DFT results

TiTa2CN2 [P-3m1] by DFT-HSE06 → c33 550.7 GPa, c44 235.7 GPa, Poisson's ratio (Voigt–Reuss–Hill average) 0.243, isotropic aggregate VP 7.106 km/s, isotropic aggregate VS 4.141 km/s, elastic-constant Debye temperature TD 628.1 K
LuBaB2O6 [R-3, rhombohedral] by DFT-PBEsol → c33 76.08 GPa, c44 24.52 GPa, Poisson's ratio (Voigt–Reuss–Hill average) 0.336, isotropic aggregate VP 4.771 km/s, isotropic aggregate VS 2.370 km/s, elastic-constant Debye temperature TD 331.1 K
TlSr2RbI6 [R3, rhombohedral] by DFT-PBEsol → c33 15.79 GPa, c44 5.73 GPa, highest phonon frequency at q = 0 for the cell used in the calculation 123.2 cm-1, Poisson's ratio (Voigt–Reuss–Hill average) 0.379, isotropic aggregate VP 2.176 km/s, isotropic aggregate VS 0.962 km/s
Ga3BN2P2 [P3m1] by DFT-PBEsol → c33 329.5 GPa, c44 59.86 GPa, Poisson's ratio (Voigt–Reuss–Hill average) 0.265, empirical-model Hv 11.37 GPa, isotropic aggregate VP 7.040 km/s, isotropic aggregate VS 3.979 km/s
LaTa2Ru3 [P4/mmm] by DFT-PBEsol → c33 313.1 GPa, c44 46.20 GPa, direction-averaged Drude plasma frequency 4.463 eV, intraband plasma energy for polarisation parallel to the basal plane 4.685 eV, Drude plasma energy ħω_p along the c axis 3.983 eV, bulk resistivity × MFP, directional mean 11.96 10⁻¹⁶ Ω m²
GaPd5Zr [P4/mmm, tetragonal] by DFT-PBEsol → c33 237.5 GPa, c44 84.39 GPa, Poisson's ratio (Voigt–Reuss–Hill average) 0.320, isotropic aggregate VP 5.100 km/s, isotropic aggregate VS 2.626 km/s, elastic-constant Debye temperature TD 349.0 K
AlAgSiO4 [I-4, tetragonal] by DFT-PBEsol → c33 117.2 GPa, c44 36.17 GPa, Poisson's ratio (Voigt–Reuss–Hill average) 0.338, isotropic aggregate VP 5.670 km/s, isotropic aggregate VS 2.808 km/s, elastic-constant Debye temperature TD 394.8 K
AuSr2N [R3m, rhombohedral] by DFT-PBEsol → c33 93.45 GPa, c44 27.47 GPa, Poisson's ratio (Voigt–Reuss–Hill average) 0.286, isotropic aggregate VP 3.446 km/s, isotropic aggregate VS 1.885 km/s, elastic-constant Debye temperature TD 219.2 K
AlGa2Y4 [R-3m, rhombohedral] by DFT-PBEsol → c33 107.5 GPa, c44 25.33 GPa, Poisson's ratio (Voigt–Reuss–Hill average) 0.342, isotropic aggregate VP 4.117 km/s, isotropic aggregate VS 2.018 km/s, elastic-constant Debye temperature TD 232.4 K
Mg2BaSb2 [I4/mmm, tetragonal] by DFT-PBEsol → c33 59.33 GPa, c44 11.36 GPa, Poisson's ratio (Voigt–Reuss–Hill average) 0.291, isotropic aggregate VP 3.581 km/s, isotropic aggregate VS 1.945 km/s, elastic-constant Debye temperature TD 208.3 K
NiSrBr6 [R-3m, rhombohedral] by DFT-PBEsol → c33 62.06 GPa, c44 20.58 GPa, Poisson's ratio (Voigt–Reuss–Hill average) 0.265, isotropic aggregate VP 2.500 km/s, isotropic aggregate VS 1.413 km/s, elastic-constant Debye temperature TD 153.8 K
MgGa2SnAs4 [I-42m] by DFT-PBEsol → c33 89.98 GPa, c44 37.41 GPa, Poisson's ratio (Voigt–Reuss–Hill average) 0.288, isotropic aggregate VP 4.500 km/s, isotropic aggregate VS 2.455 km/s, elastic-constant Debye temperature TD 278.8 K
RhIr2Mg3Si3 [P-62m, hexagonal] by DFT-PBEsol → c33 151.7 GPa, c44 82.27 GPa, Poisson's ratio (Voigt–Reuss–Hill average) 0.314, isotropic aggregate VP 5.363 km/s, isotropic aggregate VS 2.794 km/s, elastic-constant Debye temperature TD 381.2 K
MgB2SiO6 [R-3] by DFT-PBEsol → c33 242.3 GPa, c44 72.01 GPa, Poisson's ratio (Voigt–Reuss–Hill average) 0.233, isotropic aggregate VP 9.664 km/s, isotropic aggregate VS 5.705 km/s, elastic-constant Debye temperature TD 932.5 K
Ti6CO2 [P-31m, trigonal] by DFT-PBEsol → c33 343.3 GPa, c44 67.62 GPa, Poisson's ratio (Voigt–Reuss–Hill average) 0.314, isotropic aggregate VP 7.870 km/s, isotropic aggregate VS 4.102 km/s, elastic-constant Debye temperature TD 595.3 K
SnInMg2Sr [I4mm, tetragonal] by DFT-HSE06 → c33 93.50 GPa, c44 33.36 GPa, Poisson's ratio (Voigt–Reuss–Hill average) 0.202, isotropic aggregate VP 4.293 km/s, isotropic aggregate VS 2.623 km/s, elastic-constant Debye temperature TD 283.8 K
VW2HfC4 [I4/mmm, tetragonal] by DFT-PBEsol → c33 761.2 GPa, c44 153.8 GPa, Poisson's ratio (Voigt–Reuss–Hill average) 0.249, isotropic aggregate VP 6.838 km/s, isotropic aggregate VS 3.953 km/s, elastic-constant Debye temperature TD 600.2 K
InSc2CuN [P4/mmm, tetragonal] by DFT-PBEsol → c33 155.9 GPa, c44 79.31 GPa, intraband plasma energy for polarisation parallel to the basal plane 4.538 eV, bulk resistivity × MFP, directional mean 12.88 10⁻¹⁶ Ω m², basal-plane ρλ 12.36 10⁻¹⁶ Ω m², Poisson's ratio (Voigt–Reuss–Hill average) 0.256
Ca4BiS2Br [I4/mmm] by DFT-PBEsol → c33 92.87 GPa, c44 21.25 GPa, highest phonon frequency at q = 0 for the cell used in the calculation 245.5 cm-1, Poisson's ratio (Voigt–Reuss–Hill average) 0.234, isotropic aggregate VP 4.524 km/s, isotropic aggregate VS 2.667 km/s
ZnBaSi3 [I-4m2, tetragonal] by DFT-PBEsol → c33 123.6 GPa, c44 44.86 GPa, direction-averaged Drude plasma frequency 4.819 eV, intraband plasma energy for polarisation parallel to the basal plane 5.769 eV, Drude plasma energy ħω_p along the c axis 1.760 eV, bulk resistivity × MFP, directional mean 16.33 10⁻¹⁶ Ω m²
BiCa2K2As [P4mm, tetragonal] by DFT-PBEsol → c33 33.05 GPa, c44 6.43 GPa, Poisson's ratio (Voigt–Reuss–Hill average) 0.284, isotropic aggregate VP 3.148 km/s, isotropic aggregate VS 1.729 km/s, elastic-constant Debye temperature TD 173.8 K
Mo4RuNb2 [R3m, rhombohedral] by DFT-PBEsol → c33 378.0 GPa, c44 121.0 GPa, Poisson's ratio (Voigt–Reuss–Hill average) 0.316, isotropic aggregate VP 6.279 km/s, isotropic aggregate VS 3.255 km/s, elastic-constant Debye temperature TD 434.0 K
YCdCsF6 [P312, trigonal] by DFT-HSE06 → c33 20.84 GPa, c44 8.21 GPa, Poisson's ratio (Voigt–Reuss–Hill average) 0.328, isotropic aggregate VP 3.082 km/s, isotropic aggregate VS 1.559 km/s, elastic-constant Debye temperature TD 184.8 K
Ni3Ta4 [P6/mmm, hexagonal] by DFT-HSE06 → c33 426.9 GPa, c44 98.50 GPa, highest phonon frequency at q = 0 for the cell used in the calculation 330.0 cm-1, Poisson's ratio (Voigt–Reuss–Hill average) 0.261, isotropic aggregate VP 5.220 km/s, isotropic aggregate VS 2.969 km/s
Na2K3RbSb2 [P3m1, trigonal] by LC-ωPBE → c33 29.04 GPa, c44 8.75 GPa, Poisson's ratio (Voigt–Reuss–Hill average) 0.230, isotropic aggregate VP 3.401 km/s, isotropic aggregate VS 2.013 km/s, elastic-constant Debye temperature TD 198.1 K
LiCsSe [P-6m2, hexagonal] by PBEsol+D3(BJ) → c33 47.82 GPa, c44 15.58 GPa, Poisson's ratio (Voigt–Reuss–Hill average) 0.244, isotropic aggregate VP 3.333 km/s, isotropic aggregate VS 1.939 km/s, elastic-constant Debye temperature TD 210.4 K
Mg3ZrAg4 [P4/mmm] by DFT-HSE06 → c33 89.66 GPa, c44 47.96 GPa, Poisson's ratio (Voigt–Reuss–Hill average) 0.328, isotropic aggregate VP 4.147 km/s, isotropic aggregate VS 2.100 km/s, elastic-constant Debye temperature TD 262.6 K
Pd2NbHf3 [P4mm, tetragonal] by DFT-PBEsol → c33 170.8 GPa, c44 81.78 GPa, direction-averaged Drude plasma frequency 3.768 eV, intraband plasma energy for polarisation parallel to the basal plane 4.066 eV, Drude plasma energy ħω_p along the c axis 3.086 eV, bulk resistivity × MFP, directional mean 16.02 10⁻¹⁶ Ω m²
Ta3Zr2CN4 [P3m1] by DFT-PBEsol → c33 750.9 GPa, c44 130.5 GPa, Poisson's ratio (Voigt–Reuss–Hill average) 0.249, isotropic aggregate VP 6.730 km/s, isotropic aggregate VS 3.889 km/s, elastic-constant Debye temperature TD 573.0 K
Al4NP3 [R3m, rhombohedral] by optB88-vdW → c33 213.6 GPa, c44 45.34 GPa, Poisson's ratio (Voigt–Reuss–Hill average) 0.283, empirical-model Hv 7.194 GPa, isotropic aggregate VP 7.990 km/s, isotropic aggregate VS 4.398 km/s
Ge3Si2C [I-4m2, tetragonal] by GFN1-xTB (tight binding) → c33 141.0 GPa, c44 44.95 GPa, Poisson's ratio (Voigt–Reuss–Hill average) 0.314, empirical-model Hv 6.127 GPa, isotropic aggregate VP 6.097 km/s, isotropic aggregate VS 3.177 km/s
Zr3S2Se2Te2 [P3m1] by rVV10 → c33 42.18 GPa, c44 10.29 GPa, Poisson's ratio (Voigt–Reuss–Hill average) 0.253